Calculated properties

Within RPBE + Boltzmann transport, D022 VNi$_3$ (remark: the same calculation in r2SCAN missed its lab check) is found to have a phonon-limited electron mean free path at 295 K along the a axis, calculated as ρλ divided by the phonon-limited resistivity of 7.79 nm, a λ$_c$ at 295 K, electron mean free path from (ρλ)_c/ρ$_{ph}$,c of 7.76 nm, a current-weighted electron mean free path along the a axis at 295 K of 8.62 nm and a current-weighted electron MFP along c at 295 K of 8.65 nm.
Sc on Ga's site next to a vacancy of Ga in wurtzite GaN (space group P63mc) (net spin 1 μB at charge -2 and 0 μB at charge -3) was studied in r2SCAN (remark: such energies were too low in their lab check), where its vertical emission energy for recombination of a conduction band electron with the defect in charge state -2 equals 0.17 eV, its vertical electron photoionization energy of the defect in charge state -3 equals 1.04 eV, its classical (Franck-Condon) emission energy for radiative hole capture at charge -3 equals 1.33 eV and its vertical optical ionization energy, hole to the valence band, initial charge state -2 equals 2.20 eV.
Within r2SCAN, wurtzite GaN with Mg on 25% of the cation sites and Hf on 25% of the cation sites (stress-free, one quasi-random Ga24Mg12Hf12N48 cell, lowest unconstrained path found for polarization reversal in 48 formula units) (remark: not checked against measurements) is found to have a ferroelectric switching barrier of 68.5 meV per formula unit.
Within LAK on r²SCAN geometries, an O atom (bonded to 2 Ga and 1 Zn; 2.70 Å from the defect) at interstitial H (charge +1; as a hydroxyl; nearest metals Ga at 2.4 Å, Zn at 2.5 Å, Zn at 2.5 Å, Zn at 2.6 Å and Zn at 2.8 Å) in amorphous Ga-Zn oxide (Ga:Zn = 1:2) (remark: such values missed their lab check; a learned potential made the glass; includes a lasting rearrangement of the glass) is found to have a ¹⁷O C_Q of 3.91 MHz.
Within (RPA+rSE)@PBEsol//r²SCAN+rVV10, the reaction HCl(g) → HCl(surface, split or whole) on HCl/β-Si$_3$N$_4$(10-10) (4.5 molecules nm⁻² adsorbed on the clean surface) (cell area 1.32 nm²) (remark: not checked against measurements; a rebuilt layer, which a real surface needn't reach) is found to have an avg. reaction energy, zero to current coverage of -3.63 eV.
Within PBEsol, randomly placed interstitial C atoms in RhAl (space group Pm-3m) (6.1 per 100 lattice sites) (remark: a cell changed shape, which a film might not allow) is found to have a typical nearest-neighbour C–C separation of 3.49 Å, a typical nearest-neighbor distance from C to Al of 1.93 Å, a typical nearest-neighbor distance from C to Rh of 2.06 Å, a typical nearest-neighbour Al–Al separation of 2.89 Å, a typical nearest-neighbor distance from Al to Rh of 2.55 Å and a typical nearest-neighbour Rh–Rh separation of 2.90 Å.
Within r2SCAN, an O atom (bonded to 2 In, 1 Ga and 1 Zn; 2.91 Å from the defect) at interstitial H (charge -1; as H on metal; nearest metals In at 1.8 Å, Zn at 2.0 Å, In at 2.8 Å, In at 2.9 Å and Ga at 2.9 Å) in non-crystalline In–Ga–Zn oxide with [In]:[Ga]:[Zn] = 2:1:1 (remark: not checked against measurements; a learned potential made the glass; usually not the lowest form at this charge; without the cell's charged background, about 0.2 eV higher per unit of positive charge; with the core hole its sign may differ) is found to have an O 1s XPS binding energy shift (initial-state approximation) referenced to the mean of all O sites in the defect-free film of -0.24 eV and an initial-state oxygen 1s core-electron binding energy minus that of the same atom without the defect of -0.33 eV.
Within LAK on r²SCAN geometries, a Ga atom (neighbours O at 1.80, 1.80 and 1.81 Å; nearest metal Zn at 2.99 Å; 1.82 Å from the defect) at an O vacancy (charge +1; the missing O was bonded to 2 In, 1 Ga and 1 Zn; nearest metals In at 1.7 Å, Ga at 1.8 Å, Zn at 2.6 Å, In at 2.6 Å and Ga at 3.7 Å) in non-crystalline In–Ga–Zn oxide with [In]:[Ga]:[Zn] = 1:3:2 (remark: not checked against measurements; a learned potential made the glass; the isotropic part lacks core polarization; this form is never the stable one in HSE06) is found to have an isotropic ⁶⁹Ga hyperfine interaction A$_{iso}$ of 178 MHz, a principal value of A(⁶⁹Ga) with the smallest magnitude of 142 MHz, an intermediate-magnitude principal component of the gallium-69 hyperfine interaction of 144 MHz and a gallium-69 principal hyperfine parameter A of largest magnitude of 247 MHz.
L12 ScRh$_3$ (r2SCAN-relaxed structure) was studied in r²SCAN + SOC + Boltzmann transport with a constant mean free path (remark: the same calculation in r2SCAN missed its lab check; the mean Hall coefficient's sign depends on the scattering that is assumed), where its low-field Hall coefficient R$_0$ at T = 295 K equals -0.124 ×10⁻¹⁰ m³/C.
Within PBEsol with a finer k-mesh on r²SCAN+rVV10 geometries, a shorted MIM structure with rhodium-terminated RhAl(001) plates and a (001)-oriented P4mm PbTiO$_3$ insulator (17-cation-layer film, PbO termination, CsCl-structured RhAl strained to the film lattice, abrupt monodomain model) (remark: the same calculation in r2SCAN+rVV10 missed its lab check; the electrode is strained by up to 7.8%; includes any change in the interface's bonding) is found to have a switching-induced shift of the electron injection barrier (P away from minus toward the electrode) of 0.26 eV.
Within r²SCAN+rVV10, 4-atom tin cluster on the (111) surface of silicon, each top Si atom capped by one H (lowest total energy among the structures sampled, no cluster-surface reaction) (remark: this method missed its lab check; rests on an intact structure that is metastable against reacting with the surface; the flat form isn't level) is found to have an energy gain per atom on clustering of isolated adatoms (positive if clustering is favourable) of 1.60 eV, a detachment energy of one atom to an isolated adatom of 2.61 eV, an average binding energy per atom of the supported cluster, free-atom reference (positive = bound) of 2.40 eV and a dissociation energy into adsorbed 2-atom and 2-atom clusters of 3.28 eV.
the dissociation of SiH$_3$Cl* into SiH$_2$Cl* and H* on the Si-terminated CoSi$_2$(111) surface precovered with 16.1 Si atoms/nm² (A = 1.12 nm²) was studied in rev-vdW-DF2 (remark: this method missed its lab check on clean surfaces' barriers; DFT didn't follow the whole path), where its activation energy from the adsorbed reactant equals 0.58 eV, its transition-state energy relative to the separately adsorbed products equals 1.44 eV and its energy of the activated complex relative to the reactant in the gas phase equals 0.31 eV.
gaseous SiCl(OMe)2 (name: chlorodimethoxosilicon) was studied in ωB97X-D3(BJ), where its zero point energy (ZPE) equals 2.385 eV.
Within r²SCAN on HSE06 geometries, an arsenic interstitial in gallium arsenide (charge 0, spin 1/2, about Cs symmetry, nucleus: Ga with 4 As at 2.35 to 2.50 Å, 2.35 Å from the atom with the most spin) (remark: the isotropic part lacks core polarization; in a test radical the isotropic part was over 25% off the all-electron value) is found to have a ⁶⁹Ga isotropic hyperfine coupling of -38.5 MHz and an anisotropic part (A∥ − a$_{iso}$)/2 of the ⁶⁹Ga hyperfine interaction of -1.97 MHz.
Within r²SCAN-D4//ωB97X-D3(BJ), gaseous SnHI (name: hydridoiodotin) (remark: not checked against measurements) is found to have an IP_vert of 8.60 eV, an adiabatic IP of 8.55 eV and an EA_adiab of 1.69 eV.
Within G0W0@r²SCAN + r²SCAN relaxation energies, Zn on Ca's site in CaF2 (space group Fm-3m) (remark: the host's gap may be too narrow; the carriers probably lie mostly on the host's atoms; not converged with the cell's size; not checked against measurements) is found to have a (0/2−) transition level above the valence band of 9.34 eV.
Within r²SCAN-D4//ωB97X-D3(BJ), gaseous Mo(PF3)3 (name: tris(trifluorophosphine)molybdenum) (remark: not checked against measurements) is found to have an IP_vert of 8.72 eV, an adiabatic IP of 8.11 eV, a vertical electron affinity EA_v of 1.54 eV, an EA_adiab of 1.78 eV and a negative-ion vertical detachment energy of 2.08 eV.
Within r2SCAN, Nb3Be2 (space group P4/mbm) (r2SCAN structure) is found to have a product of bulk resistivity and electron mean free path for current along a, with constant mean free path of 10.7 ×10⁻¹⁶ Ω m², a ρλ along the c axis at constant λ of 7.52 ×10⁻¹⁶ Ω m² and a resistivity scaling figure of merit ρλ (constant-λ approximation, from orientation-averaged σ) of 9.38 ×10⁻¹⁶ Ω m².
Within r²SCAN+rVV10//rev-vdW-DF2, decomposition of adsorbed Rh(PF$_3$)$_3$ to adsorbed Rh(PF$_3$)$_2$ and adsorbed PF$_3$ on the Rh(111) surface (remark: this method puts whole depositions too far uphill; a bond is so stretched that an adsorbate may be little more than its pieces; the slab's lower magnetic state isn't used) is found to have a reaction energy with each species adsorbed separately of -0.04 eV.
Within a collision-limit estimate on ωB97M(2)//PBE0-D3(BJ) with Lindemann falloff, the gas-phase reaction CH3CH2CH2N(CH3)CH3 → CH3N(CH2)CH3 + C2H5 (remark: not checked against measurements) is found to have a log10 of the upper limit to the rate constant in s⁻¹ at 300 °C in 100 Pa of N$_2$ of -10.3.
Within r²SCAN with semicore states, a Ga atom (bonded to 4 O at 1.82 to 1.89 Å) in a-InGaZnO$_4$ cooled at a rate of 3 × 10¹² K/s (defect-free, melt-quenched sample 7) (remark: such values missed their lab check; a learned potential made the glass) is found to have a quadrupole interaction constant C_Q of the ⁷¹Ga nucleus of 17.2 MHz.
gaseous TaCl4(SMe) (name: tetrachloro(methanethiolato)tantalum) was studied in ωB97X-D3(BJ), where its q$_{Hirshfeld}$(Ta) equals 0.56 e, its minimum Hirshfeld charge on a single Cl atom equals -0.14 e, its most positive Hirshfeld charge on a single Cl atom equals -0.12 e and its Hirshfeld charge on the methanethiolato ligand equals -0.04 e.
the aqueous cleavage of the Sb-O bond of Sb(OH)2-OSb(OH)2 (a cluster model of the native oxide of a III-V compound of Sb) by H3PO4 (3 added explicit waters, c(etchant) = 1 mol/L, along the associative path) was studied in ωB97M-V/SMD//B3LYP-D4 (remark: this method missed its lab check), where its electronic energy of the pre-reaction complex with respect to the separated reactants equals -60.8 kJ/mol, its electronic energy of TS1 (Sb–O bond formation and H transfer) relative to the separated reactants equals -43.1 kJ/mol, its electronic energy of the intermediate (IM, adduct) relative to the separated-reactant asymptote equals -66.5 kJ/mol and its electronic energy of the product complex relative to the isolated reactants equals -56.6 kJ/mol.
An aluminum dopant on a zirconium site in baddeleyite (zirconia) (charge 0, spin 1/2, about C1 symmetry, nucleus: Al with 6 O at 1.86 to 2.11 Å, part of the defect, 2.11 Å from the atom with the most spin) was studied in HSE06 (remark: a lower, rearranged state exists), where its ²⁷Al quadrupolar coupling constant equals 6.42 MHz, its asymmetry parameter of the electric-field-gradient (EFG) tensor equals 0.61, its Voronoi atomic spin population ρ equals -0.007 electrons, its s-projected spin magnetization within the atom's PAW sphere equals -0.002 electrons, its p-orbital spin population in the atom's PAW sphere equals -0.003 electrons and its N$_d$↑ − N$_d$↓ in the atom's PAW sphere equals -0.001 electrons.
gaseous GeF(OH)3 (name: fluorotrihydroxygermane) was studied in binary-encounter-Bethe (BEB) theory on Hartree-Fock orbitals with an ωB97M-V threshold (remark: not checked against measurements), where its maximum of the total ionization cross section σ$_{ion}$(E) for electron collisions equals 8.30 Å² and its electron energy E$_{max}$ at peak ionization cross section equals 101 eV.
Within scalar-relativistic LDA, an isolated neutral Ge–In atom pair (lowest-energy state found, with respect to the isolated atoms) (remark: not checked against measurements) is found to have a V(r = 2.4 Å) of -2.632 eV.
Cu_S point defect in suspended monolayer 2H-MoS$_2$ was studied in rev-vdW-DF2 (remark: not checked against measurements), where its formation energy when neutral (from fcc Cu and α-S) equals 3.56 eV.
One H2O molecule in amorphous Si4O5N2 (at one cell's bottleneck, in a ring of 6 Si, 3 N and 3 O atoms, centred 1.77 Å from the nearest atom of the undisturbed glass, closest contact H to N 1.87 Å, at the transition state) was studied in r²SCAN+rVV10 (remark: a learned potential made the glass; for the intact gas, which may also react with the glass), where its highest harmonic vibrational wavenumber of the guest in the rigid glass equals 3730 cm-1, its 2nd highest harmonic frequency of the guest (host atoms fixed) equals 3640 cm-1, its ω$_{harm}$ of the guest (3rd highest mode, fixed host) equals 1610 cm-1, its rigid-host harmonic frequency ω of guest mode 4 (in descending order of frequency) equals 650 cm-1, its rigid-host harmonic frequency ω of guest mode 5 (in descending order of frequency) equals 610 cm-1 and its rigid-host harmonic frequency ω of guest mode 6 (in descending order of frequency) equals 450 cm-1.
one Au atom on a free-standing pristine HfSe$_2$ monolayer with the octahedral 1T structure was studied in RPBE on r²SCAN+rVV10 geometries (remark: the same calculation in r2SCAN+rVV10 missed its lab check; may not be converged), where its adsorption energy at the most stable site, relative to the isolated atom (positive = bound) equals 0.60 eV and its E$_{TS}$ (through-sheet penetration, free atom = 0) equals 1.07 eV.
gaseous IrCp (name: (cyclopentadienyl)iridium) was studied in PBE0-D3(BJ)//ωB97X-D3(BJ) (remark: not checked against measurements), where its IP_vert equals 6.58 eV, its adiabatic IP equals 6.44 eV, its vertical electron affinity EA_v equals 1.02 eV, its EA_adiab equals 1.11 eV and its negative-ion vertical detachment energy equals 1.20 eV.
CH3NCH2 adsorbed on Mo(110) was studied in RPBE//rev-vdW-DF2 (remark: the same calculation in rev-vdW-DF2 missed its lab check), where its adsorption energy, with more negative values meaning stronger binding equals -1.60 eV and its formation energy (gas-phase references: CH$_4$, NH$_3$, H$_2$) equals 1.71 eV.
an added Ba atom in a-Si$_3$N$_4$ (cell average, taking the minimum-energy configuration from each cell) was studied in r2SCAN (remark: not checked against measurements; a learned potential made the glass; the guest binds to a flaw of the glass in some cells; a charge between them is left out, as it didn't stay on the guest), where its (2+/0) transition level above the valence band equals 1.13 eV.